Relaxed structures from a DFT study of Si on C's site near the interface of SiO2 on 4H-SiC(1-100)

They can include metastable forms and reference structures, such as a clean host or a free molecule. Learned potentials proposed many of the starting structures, and made any amorphous part.

A periodic cell (C159H8O138Si225, charge +1, net moment 1 μB), relaxed in HSE06:
530
Lattice="12.3112 10.0772 0 -12.3112 10.0772 0 -0.1149 0.7693 25.09" pbc="T T T"
Si -4.683 5.187 0.195
Si 4.529 5.275 0.176
C 7.724 6.96 0.161
C -4.541 7.085 0.209
C -7.7 7.2 0.16
C 1.502 7.19 0.248
C 4.618 7.196 0.157
H -9.256 10.029 0.176
H 3.035 10.026 0.172
Si -4.707 15.155 0.151
Si 4.529 15.368 0.177
C 1.498 17.265 0.243
Si 1.49 5.306 0.325
Si -1.529 15.113 0.314
Si 1.49 15.368 0.322
C -1.518 16.987 0.328
Si -1.556 5.165 0.371
C -1.562 7.051 0.378
Si 9.199 9.57 0.926
Si 3.038 2.79 1.13
Si 6.183 7.746 1.051
Si -9.247 7.762 1.135
Si -6.141 7.775 1.064
Si 3.068 7.761 1.135
C 6.213 9.662 1.095
Si 6.081 12.812 1.141
Si 3.03 12.867 1.126
C -6.242 14.63 1.057
C -3.151 14.593 1.13
C 6.076 14.68 1.062
C -0.095 19.721 1.143
Si -3.118 2.738 1.202
Si 0.016 2.694 1.17
C -3.155 4.574 1.156
C 0 4.564 1.192
C 3.041 4.682 1.194
Si -3.091 7.763 1.214
Si -0.021 7.764 1.194
C -9.26 9.631 1.199
C -0.064 9.639 1.208
C 3.055 9.629 1.196
C -6.14 9.655 1.174
C -3.112 9.653 1.198
Si -3.12 12.749 1.248
Si 0.002 12.704 1.178
Si -6.217 12.75 1.157
C 0.012 14.583 1.186
C 3.043 14.759 1.192
Si -3.089 17.482 1.204
Si -0.035 17.814 1.171
C 1.537 2.093 2.042
Si -10.796 10.28 2.036
Si -7.712 10.279 2.035
Si 4.595 10.291 2.01
C -7.761 12.173 2.018
C 1.547 12.156 2.044
C 4.559 12.185 2.008
C -1.547 2.14 2.075
Si -4.642 10.261 2.105
Si -1.579 10.257 2.111
Si 1.511 10.268 2.054
C -1.556 12.147 2.086
C -4.676 12.154 2.083
C 7.626 12.224 2.07
Si 7.533 10.378 2.205
Si 10.866 10.367 2.212
Si -6.198 5.233 2.886
Si -3.125 5.235 2.934
Si 6.117 5.207 2.875
C -6.158 7.126 2.863
C 3.063 7.142 2.923
C 6.157 7.116 2.852
Si -3.123 15.228 2.948
Si -0.022 15.266 2.95
C -0.023 17.177 2.936
C 3.059 17.219 2.922
Si -0.019 5.218 2.964
Si 3.053 5.254 2.957
C -3.097 7.122 2.964
C -0.018 7.111 2.954
Si 3.051 15.331 2.955
C -3.098 17.117 2.998
Si 1.52 2.714 3.826
C -4.662 4.618 3.816
C -1.578 4.615 3.831
C 1.518 4.602 3.849
C 4.592 4.602 3.808
Si -4.643 7.742 3.824
Si -1.556 7.739 3.85
Si 1.522 7.749 3.833
Si 7.665 7.723 3.816
Si -7.704 7.755 3.791
Si 4.611 7.752 3.785
C -10.815 9.638 3.814
C -7.715 9.641 3.811
C 1.512 9.635 3.828
C 4.614 9.645 3.792
Si -7.738 12.787 3.807
Si -4.661 12.768 3.842
Si -1.557 12.764 3.847
Si 1.523 12.783 3.823
Si 4.577 12.794 3.804
Si 7.658 12.823 3.847
C -1.567 14.648 3.826
C -4.672 14.652 3.81
C 1.518 14.674 3.844
C 4.592 14.683 3.81
Si -1.552 17.797 3.842
Si 1.517 17.823 3.824
Si -1.564 2.742 3.852
C -4.639 9.626 3.859
C -1.566 9.623 3.865
C 7.664 9.625 3.88
C 10.754 9.622 3.891
C -0.028 2.088 4.712
Si -9.26 10.264 4.701
Si -6.186 10.263 4.717
Si -3.102 10.258 4.743
Si -0.021 10.26 4.73
Si 3.057 10.265 4.699
Si 6.115 10.271 4.739
C -9.265 12.16 4.705
C -6.201 12.153 4.698
C -3.106 12.154 4.722
C -0.016 12.154 4.716
C 3.055 12.16 4.702
C 6.122 12.164 4.691
C 9.206 12.171 4.714
Si -0.01 0.191 4.755
Si 9.21 10.276 4.752
Si -4.65 5.239 5.6
Si -1.57 5.238 5.611
Si 1.51 5.231 5.624
Si 4.592 5.229 5.586
C -7.711 7.127 5.574
C -4.641 7.126 5.598
C -1.561 7.123 5.619
C 1.516 7.124 5.612
C 4.603 7.128 5.57
C 7.669 7.119 5.59
Si -4.651 15.3 5.591
Si -1.569 15.299 5.602
Si 1.509 15.305 5.619
Si 4.591 15.309 5.589
C -1.559 17.193 5.611
C 1.513 17.201 5.605
Si -3.099 2.715 6.499
Si -0.033 2.714 6.491
C -3.104 4.602 6.486
C -0.04 4.601 6.501
C 3.056 4.599 6.495
Si -6.177 7.749 6.479
Si -3.101 7.749 6.498
Si -0.026 7.746 6.509
Si 3.063 7.744 6.484
Si 6.134 7.745 6.478
C -9.265 9.633 6.477
C -6.179 9.634 6.484
C -3.095 9.635 6.508
C -0.025 9.632 6.501
C 3.054 9.633 6.475
C 6.13 9.634 6.493
C 9.216 9.636 6.507
Si -9.267 12.785 6.476
Si -6.186 12.782 6.464
Si -3.099 12.782 6.495
Si -0.03 12.784 6.487
Si 3.046 12.785 6.474
Si 6.128 12.789 6.465
C -6.19 14.671 6.465
C -3.104 14.673 6.481
C -0.038 14.674 6.498
C 3.055 14.676 6.494
C 6.123 14.674 6.467
Si -3.101 17.821 6.491
Si -0.026 17.819 6.508
Si 3.06 17.821 6.484
C -0.022 19.709 6.512
C -7.723 12.156 7.326
C 4.592 12.158 7.324
C -1.559 2.092 7.395
C 1.498 2.082 7.357
Si -10.798 10.265 7.385
Si -7.722 10.262 7.355
Si -4.638 10.266 7.373
Si -1.556 10.269 7.398
Si 1.511 10.265 7.375
Si 4.588 10.264 7.362
Si 7.674 10.268 7.378
Si 10.755 10.27 7.404
C -4.646 12.159 7.351
C -1.557 12.167 7.394
C 1.502 12.158 7.356
C 7.667 12.161 7.35
C -6.167 7.119 8.243
C 6.146 7.118 8.242
Si -6.188 15.303 8.235
Si 6.123 15.306 8.237
Si -3.101 5.233 8.268
Si -0.048 5.229 8.287
Si 3.056 5.225 8.284
C -3.099 7.124 8.269
C -0.036 7.121 8.289
C 3.064 7.12 8.268
Si -3.101 15.307 8.262
Si -0.048 15.304 8.284
Si 3.055 15.302 8.283
C -3.098 17.201 8.264
C -0.036 17.197 8.288
C 3.062 17.197 8.267
Si 1.488 2.7 9.128
C -4.654 4.598 9.094
C 1.491 4.59 9.147
Si -7.689 7.734 9.142
Si 4.623 7.733 9.142
Si 7.677 7.75 9.149
C -7.715 9.617 9.118
C -4.629 9.636 9.141
C 4.597 9.617 9.121
C 7.683 9.636 9.142
Si -7.718 12.784 9.079
Si -4.646 12.787 9.12
Si 1.489 12.776 9.125
Si 4.595 12.785 9.079
Si 7.665 12.789 9.122
C -4.654 14.674 9.091
C 1.491 14.666 9.146
Si -1.558 2.717 9.187
C -1.583 4.608 9.21
C 4.609 4.596 9.164
Si 1.516 7.745 9.153
Si -4.635 7.751 9.151
Si -1.579 7.751 9.185
C -10.807 9.631 9.158
C -1.552 9.64 9.173
C 1.505 9.631 9.151
C 10.759 9.64 9.175
Si -1.557 12.792 9.184
C -1.583 14.684 9.207
C 4.609 14.673 9.164
Si -1.579 17.827 9.184
Si 1.515 17.821 9.154
C -9.258 12.125 9.906
C 3.055 12.125 9.905
Si -9.248 10.228 10.009
Si 3.061 10.229 10.008
Si -6.181 10.266 9.988
Si -3.093 10.277 10.042
Si 6.13 10.267 9.99
Si 9.219 10.277 10.045
C -6.201 12.148 9.951
C 6.111 12.149 9.951
C -3.114 12.159 10.013
C 9.197 12.16 10.015
C -0.014 2.099 10.104
Si -0.02 10.272 10.082
C -0.013 12.176 10.101
Si -0.021 20.349 10.087
Si -4.663 5.237 10.841
Si -4.663 15.313 10.838
Si 1.482 5.237 10.915
C -7.645 7.115 10.923
C -4.63 7.136 10.93
C 1.519 7.127 10.927
C 4.667 7.114 10.923
C 7.682 7.135 10.928
Si 1.482 15.313 10.914
C 1.518 17.204 10.928
Si 4.649 5.221 10.976
Si -1.595 5.259 11.018
C -1.6 7.153 10.988
Si -1.595 15.335 11.015
Si 4.649 15.299 10.976
C -1.601 17.229 10.987
Si -9.275 12.777 11.604
Si 3.036 12.778 11.602
C 3.034 4.588 11.734
Si -6.243 12.754 11.703
Si 6.068 12.755 11.704
C 3.034 14.665 11.733
C -3.192 4.567 11.778
Si 3.111 7.697 11.768
Si -6.135 7.807 11.824
Si -0.03 7.763 11.804
Si 6.176 7.807 11.823
C -9.235 9.569 11.788
C 3.076 9.569 11.786
C -6.172 9.68 11.751
C -3.089 9.699 11.829
C 6.139 9.681 11.752
C 9.223 9.699 11.832
Si -3.101 12.764 11.786
Si 9.21 12.765 11.787
C -6.103 14.627 11.844
C -3.192 14.643 11.776
C 6.207 14.627 11.846
Si -0.031 17.839 11.805
Si 3.112 17.774 11.769
Si -0.012 2.754 11.92
C -0.046 4.65 11.922
Si -3.137 7.823 11.866
C -0.017 9.627 11.877
Si -0.012 12.83 11.917
C -0.046 14.726 11.918
Si -3.138 17.9 11.867
C -0.018 19.704 11.881
C 1.615 2.052 12.646
Si -7.717 10.281 12.643
Si 4.593 10.281 12.641
C 1.615 12.13 12.643
C -7.796 12.171 12.58
C -4.707 12.2 12.624
C 4.515 12.171 12.579
C 7.604 12.201 12.626
C -1.576 2.09 12.706
Si -10.739 10.223 12.686
Si 1.571 10.224 12.683
Si -4.662 10.334 12.661
Si 7.649 10.335 12.662
C -1.575 12.166 12.704
Si -1.548 10.294 12.784
Si 10.763 10.295 12.789
O -3.619 4.943 13.13
O -3.619 15.021 13.128
O 3.283 6.923 13.217
O 3.283 17 13.218
O -0.076 7.102 13.302
O -0.08 17.176 13.302
Si 2.986 5.335 13.439
O -5.926 7.505 13.449
O 6.385 7.506 13.448
Si 2.987 15.412 13.438
O -3.341 7.568 13.494
Si -5.158 14.523 13.507
Si 7.152 14.524 13.51
O -3.342 17.646 13.495
Si 0.079 5.509 13.61
Si 0.08 15.582 13.607
H -1.644 2.48 13.73
H -1.643 12.556 13.728
O 2.121 2.529 13.924
O 2.12 12.607 13.921
O -4.997 12.912 13.861
O 7.313 12.913 13.862
H -7.676 9.83 14.047
H 4.634 9.83 14.046
Si -8.551 12.857 14.114
Si 3.759 12.857 14.113
O 1.561 5.25 14.18
O -10.577 9.715 14.214
O -4.702 9.726 14.173
O 1.734 9.72 14.212
O 7.608 9.728 14.174
O 1.562 15.327 14.177
O 3.996 4.403 14.312
Si -4.655 8.1 14.322
Si 7.654 8.101 14.322
O 3.998 14.48 14.31
O -1.489 9.832 14.355
O 10.822 9.84 14.363
O -5.681 5.118 14.845
O -0.922 5.096 14.805
O -5.686 15.195 14.839
O -0.92 15.157 14.798
O -8.122 12.163 15.48
O 4.186 12.162 15.479
O 2.795 7.744 15.736
Si 1.765 9.004 15.657
O 2.791 17.818 15.745
Si 1.765 19.08 15.661
O -4.653 7.821 15.913
O 7.65 7.825 15.913
O 0.239 8.532 15.949
Si -1.123 9.416 15.883
Si -1.128 19.495 15.89
O 0.237 18.614 15.954
O -1.281 3.09 16.434
Si -0.969 4.677 16.366
Si -0.967 14.759 16.364
Si -6.207 15.237 16.364
Si 6.106 15.235 16.369
O -7.238 6.405 16.458
O 5.076 6.41 16.453
O -1.29 13.177 16.457
O -2.351 8.676 16.595
O -2.359 18.754 16.595
O -10.02 10.098 16.745
O 2.289 10.097 16.743
Si -8.325 7.523 16.832
Si 3.987 7.526 16.825
O -0.799 10.699 16.788
O 11.499 10.692 16.812
Si -8.111 12.912 16.915
Si 4.2 12.913 16.913
O -6.828 13.864 16.949
O 5.489 13.858 16.947
O 2.954 3.842 17.113
O 0.454 4.918 17.138
O -2.179 5.431 17.103
O -7.683 9.018 17.09
O 4.628 9.021 17.088
O 2.962 13.931 17.11
O 0.457 15.004 17.132
O -2.175 15.536 17.082
O -4.883 5.261 17.241
Si -3.801 8.347 17.225
Si 8.502 8.35 17.226
O -4.88 15.339 17.228
Si -0.622 2.037 17.467
Si -0.611 12.112 17.465
O 0.926 2.415 17.724
Si -8.712 10.146 17.712
Si 3.596 10.146 17.711
O 0.937 12.501 17.708
Si 1.529 3.914 17.845
Si 1.534 14.001 17.838
O -8.116 11.639 17.92
O 4.19 11.641 17.921
Si -3.517 5.525 18.003
O -4.53 9.628 17.954
O 7.771 9.633 17.954
Si -3.512 15.606 17.987
O 3.252 7.106 18.211
O 3.255 17.183 18.221
O -3.636 7.134 18.323
O -3.644 17.213 18.322
O -1.299 2.171 18.922
O -1.268 12.212 18.929
O -3.427 14.432 19.121
O -3.45 4.366 19.156
O -9.115 9.599 19.185
O 3.194 9.597 19.183
O 1.792 4.322 19.384
O 1.795 14.409 19.378
Si 3.324 8.018 19.548
Si -4.303 10.197 19.488
Si 7.992 10.202 19.489
Si -8.986 8.023 19.555
O -2.735 9.785 19.635
O 9.558 9.782 19.639
O -4.43 11.857 19.76
O 7.862 11.863 19.777
O -7.517 7.769 20.169
O 4.794 7.763 20.158
Si -3.759 13.319 20.281
Si 8.532 13.326 20.31
O -0.626 8.168 20.371
O -0.647 18.226 20.375
Si -1.051 2.166 20.52
O 2.07 7.623 20.457
O -5.315 9.313 20.457
O 6.988 9.312 20.458
Si -1.037 12.244 20.529
O 2.062 17.713 20.46
Si -1.658 19.454 20.746
Si -1.65 9.383 20.756
Si 1.187 4.34 20.879
Si 1.2 14.419 20.876
O 0.163 3.097 21.026
O 11.53 10.718 21.005
O 0.186 13.17 21.024
O -2.44 2.767 21.099
O 0.39 5.746 21.068
Si 0.608 7.353 21.074
Si -6.214 8.072 21.066
Si 6.09 8.067 21.06
O -0.792 10.729 21.055
O -2.419 12.875 21.077
O 0.398 15.823 21.075
Si 0.603 17.43 21.077
O 6.916 6.679 21.249
O -5.388 6.683 21.251
O -4.541 14.257 21.39
O 7.779 14.262 21.448
O 2.411 4.138 21.959
O -2.639 8.983 21.963
O 9.666 9 21.974
O 2.43 14.224 21.951
Si -4.531 15.703 22.141
Si -4.52 5.656 22.17
O -3.082 6.434 22.369
O -3.104 16.505 22.372
O -6.819 8.36 22.533
O 5.488 8.36 22.528
O 0.638 7.897 22.584
O 0.62 17.99 22.584
Si -2.94 7.898 23.082
O -9.373 8.984 23.131
O 2.941 8.988 23.137
Si -2.969 17.973 23.07
Si 2.733 4.509 23.498
Si 2.743 14.59 23.494
Si -7.833 8.94 23.619
Si 4.479 8.945 23.616
O 7.596 11.243 23.57
O 10.565 11.22 23.643
Si 1.41 18.882 23.649
O -5.004 5.485 23.725
Si 1.411 8.798 23.654
O -11.544 10.32 23.685
O 0.767 10.304 23.7
O 4.974 10.513 23.732
O -5.012 15.457 23.684
O 4.083 5.422 23.76
O -7.343 10.501 23.756
O 4.092 15.501 23.764
O 1.455 5.422 23.925
O 7.971 8.237 23.93
O -4.307 8.25 23.93
O -1.815 10.944 23.916
O -4.661 10.975 23.882
O 1.462 15.505 23.914
H -1.609 15.421 24.006
H -1.622 5.506 24.055
O -1.665 8.123 24.064
O -1.7 18.197 24.064
Si 9.073 11.59 24.194
Si -0.326 1.113 24.502
Si 6.191 11.267 24.471
O 2.862 3.268 24.578
Si -0.326 11.111 24.58
Si -6.135 11.193 24.57
Si -3.239 11.277 24.62
O 2.86 13.348 24.574
O 9.083 13.132 24.708
O -0.055 2.706 24.786
O -0.084 12.725 24.786
O -6.351 12.798 24.766
O -3.228 12.896 24.834
O 5.946 12.85 24.756
